We ran r²SCAN on an unsupported (111) film with a thickness of 0.94 nm, made of cubic scandium trialuminide (Al3Sc) (space group Pm-3m) (4 atomic layers, 300 K, current along [1-21]) (remark: not checked against measurements) and found that its ratio to the bulk's conductivity (at the same constant relaxation time) is 0.370.